Computed values

compound, space group, system, functional, remark, result
HfTa₃ (010), Cmmm, d_slab = 4.7 Å, DFT-PBE, -, E_vac − E_F 4.5 eV
magnesium metagermanate ilmenite (112̄0), -, d_slab = 7.4 Å, DFT-PBEsol, -, ionization potential 7.0 eV
Ge3Si3N8, P3, "neutral N vacancy (site 3 of 8), 28-atom cell", DFT-PBEsol, -, average outward relaxation of the first-neighbor shell around the defect -0.053 Å; largest displacement of a host atom 0.082 Å
hafnium(IV) nitride (Hf₃N₄), Fd3̄m, "neutral Hᵢ defect, N-rich case, periodic cell with 28 atoms", DFT-PBE, doubtful: it includes the strain energy of another functional's geometry, formation energy 1.0 eV
Ge₂Si, Pm, "neutral V_{Si} defect (site 4 of 4), 24-site supercell", DFT-PBEsol, doubtful, total spin magnetic moment of the cell 0.138 Bohr magnetons; largest atomic spin magnetic moment 0.037 Bohr magnetons
β-thorium tetrachloride (110), -, d_slab = 11.9 Å, r2SCAN+rVV10, doubtful: it includes the strain energy of another functional's geometry, surface formation energy 0.4 J/m²
Pt₉AuHg₂P₂, Cm, far configuration, rev-vdW-DF2, -, DOS within ~0.4 eV of E_F 0.360 states/eV per atom
Fe₂CoNi (100), Imm2, d_slab = 6.2 Å, DFT (LDA), -, DOS within ~0.2 eV of E_F 1.030 states/eV per atom; spin polarisation of the electronic states near the Fermi level -64.90 %; largest atomic spin magnetic moment 3.026 Bohr magnetons
ordered Ta₀.₅Nb₀.₅N, P6̄m2, -, DFT-PBEsol, -, bulk modulus B_0 350 GPa
MnFeB₂ (010), Pmc2₁, d_slab = 12.1 Å, DFT-PBEsol, -, E_vac − E_F 4.9 eV
h-scandium nitride (112̄0), -, d_slab = 9.2 Å, DFT (LDA), -, electron affinity (EA) 2.4 eV
TaP, I41md, "(110) surface, 4.7 Å film", DFT-PBEsol, -, ⟨d_NN⟩ 2.478 Å; slab thickness between the outermost nuclei 3.820 Å; minimum nearest-neighbour distance 2.445 Å